Task: estimate the r2SCAN-L result for the point defect Va_Cd× (site 4 of 4) in Cd4Hg2Se5Te (Cm) (36-atom supercell, elemental reference states) (remark: doubtful: it includes the strain energy of another functional's geometry).
Answer: E_form 2.83 eV

Q: What does PBEsol+DMFT give for the point defect Va_Mn× in HfMnInS3 (Cmcm) (supercell size: 36 atoms) (remark: not the ground state)?
A: The largest long-lived d-shell local moment in the paramagnetic state is 3.999 Bohr magnetons and the largest instantaneous d-shell moment m_inst is 4.090 Bohr magnetons.

Task: estimate the DFT-PBEsol result for F substituting for S (next to 1 Mg, 1 Sc and 2 Ti) in MgScTiS4 (Imma) (12.5% F).
Answer: density of electronic states g(E) within roughly 0.4 eV on either side of the Fermi level 0.468 states/eV per atom, spin polarisation of the electronic states near the Fermi level 1.77 %, net spin magnetization integrated over the cell 1.287 Bohr magnetons and maximum local spin moment 0.414 Bohr magnetons

Task: estimate the DFT-PBEsol result for the (11-20) surface of Ti4C2SbP (P-6m2) (4.8 Å thick film).
Answer: WF 4.14 eV

Q: What does r2SCAN-L give for Cs2VCl4Br2 (I4/mmm) (remark: doubtful: it includes the strain energy of another functional's geometry)?
A: The E_form is -1.75 eV atom⁻¹.

Task: estimate the PET-OMAD-S (machine-learned potential) result for the (11-20) surface of Y3C (R-3m) (8.9 Å film).
Answer: surface energy 1.11 J m-2

Q: What does DFT-r2SCAN give for the point defect P_i× in HfPTe (C2/m) (30-atom supercell, elemental reference states)?
A: The E_form is 3.09 eV.

Q: What does DFT-PBEsol give for the point defect N_i× in CaCu2Al2 (P4/nmm) (supercell size: 30 atoms)?
A: The density of electronic states g(E) within roughly 0.4 eV on either side of the Fermi level is 0.436 states/eV per atom.

Q: What does vdW-DF give for the (001) surface of Sc4In2O (I4/mmm) (22.6 Å thick film) (remark: doubtful: it includes the strain energy of another functional's geometry)?
A: The surface energy is 0.79 J m-2.

Q: What does DFT-PBEsol give for the point defect Mg_Ca (next to 8 Au, 4 Bi and 2 Ca) in Ca2Au3Bi (P6/mmm) (Mg doping level: 8.33%) (remark: doubtful)?
A: The density of electronic states g(E) within roughly 0.4 eV on either side of the Fermi level is 0.341 states/eV per atom.

Q: What does DFT-r2SCAN give for the point defect Ti_Sc (site 1 of 3) in MgSc3Pt2 (Pmc21) (on 1 of 12 sublattice sites)?
A: The unit-cell edge length a is 4.484 Å, the b-axis lattice constant is 8.162 Å, the lattice parameter c is 6.438 Å, the average distance from the impurity site to the 3 nearest atoms is 2.778 Å and the volume change per atom is -1.931 %.

Q: What does DFT (LDA) give for ordered Sn0.5Ge0.5O (Pc) (remark: doubtful: it includes the strain energy of another functional's geometry)?
A: The mixing enthalpy with respect to Pca21 GeO and Pca21 SnO is -8.542 meV/atom.

Q: What does vdW-DF-cx give for a film with its surfaces parallel to the (110) planes of barium vanadium trisulfide (about 11 Å thick, with tellurium in place of the outermost sulfur)?
A: The WF is 4.00 eV.

Q: What does DFT-HSE06 give for the (10-10) surface of BaPdIn (P-62m) (13.4 Å thick film) (remark: doubtful)?
A: The density of electronic states g(E) within roughly 0.2 eV on either side of the Fermi level is 0.451 states/eV per atom.

Q: What does DFT-PBEsol give for Hg substituting for Cd in Cu2CdSnS4 (Pmn21) (1 in 4)?
A: The energy of substitution is 0.84 eV.

Q: What does TM give for Np2Se5 (P42/nmc)?
A: The density of electronic states g(E) within roughly 0.4 eV on either side of the Fermi level is 0.896 states/eV per atom, the spin polarisation of the electronic states near the Fermi level is 84.47 % and the maximum local spin moment is 3.369 Bohr magnetons.